First-principles data

When the TS of the oxidative addition NiCl₂(g) + N₂H₄(g) → Ni(NH₂)₂Cl₂(g) (reaction path with spin multiplicity 1) is calculated with ωB97X-V (remark: spin-contaminated), the absolute value of the imaginary frequency is 367 cm^-1, the Hirshfeld partial charge summed over the first reactant's atoms is -0.32 e and the magnitude of the net spin population on the first reactant's atoms is 0.01.
We ran ωB97X-D3(BJ) on the saddle point for the gas-phase Pt(CH₃O)F₅ + CH₃OH → Pt(CH₃O)₂F₄ + HF protonolysis reaction (on the triplet potential energy surface, elementary step 2 of 2) and found that its absolute value of the imaginary frequency is 154 cm^-1, its r_F–H (extra reactant–reactant bond) is 1.56 Å, its Mayer bond index of the additional F–H bond joining the two reactants is 0.13, its Hirshfeld partial charge summed over the first reactant's atoms is -0.21 e and its fragment spin population of reactant 1 is 1.00.
When the TS for the homogeneous vapor-phase exchange of ligands that converts MoO₂F₂ and SiH(CH₃)₃ into MoH(O)₂F and SiF(CH₃)₃ (reaction path with spin multiplicity 1) is calculated with ωB97X-D3(BJ), the absolute value of the imaginary frequency is 174 cm^-1, the r_Mo–Si (extra reactant–reactant bond) is 3.05 Å, the Mayer bond index of the additional Mo–Si bond joining the two reactants is 0.19 and the Hirshfeld partial charge summed over the first reactant's atoms is -0.15 e.
We ran ωB97X-D3(BJ) on the transition state of the gas-phase oxidative addition Ir(EtCp)(CO) + CH3OH → IrH(CH3O)(EtCp)(CO) (singlet path) and found that its absolute value of the imaginary frequency is 1318 cm^-1 and its Hirshfeld partial charge summed over the first reactant's atoms is 0.06 e.
We ran ωB97X-D3(BJ) on the transition state of the gas-phase insertion AlF3 + SiHCl → Al(SiHClF)F2 (singlet path) and found that its absolute value of the imaginary frequency is 44 cm^-1 and its Hirshfeld partial charge summed over the first reactant's atoms is -0.37 e.
We ran ωB97X-D3(BJ) on the saddle point for the gas-phase MoO(OH)₃Cl + H₂O → MoO(OH)₄ + HCl protonolysis reaction (reaction path with spin multiplicity 1) and found that its absolute value of the imaginary frequency is 248 cm^-1 and its Hirshfeld partial charge summed over the first reactant's atoms is 0.06 e.
We ran ωB97X-D3(BJ) on the saddle point for the gas-phase AlCl₃ + HBr → AlBrCl₂ + HCl protonolysis reaction (reaction path with spin multiplicity 1) and found that its absolute value of the imaginary frequency is 630 cm^-1 and its Hirshfeld partial charge summed over the first reactant's atoms is -0.09 e.
We ran ωB97X-D3(BJ) on the transition state of the gas-phase protolysis Al(CH3)3 + CH3CH2OH → Al(CH3CH2O)(CH3)2 + CH4 (singlet path) and found that its absolute value of the imaginary frequency is 1268 cm^-1, its r_Al–H (extra reactant–reactant bond) is 1.80 Å, its Mayer bond index of the additional Al–H bond joining the two reactants is 0.14 and its Hirshfeld partial charge summed over the first reactant's atoms is -0.04 e.